## hydroxylated α-cristobalite SiO2(101) (single silanols, 4.9 OH/nm²), band of the antisymmetric C-H stretch of CH3 bonded to Si (6 modes per cell) at the reacting site after the step O-H* + SiMe3(NMe2) → O-SiMe3* + HNMe2, simulation cell of 1.6 nm²
r2SCAN+rVV10 results
remark: the product may have lower forms
avg. bond length (stretching bonds): 1.095 angstrom
bond-parallel Cartesian force constant k∥ between the two bonded atoms: 30.0 eV/Å²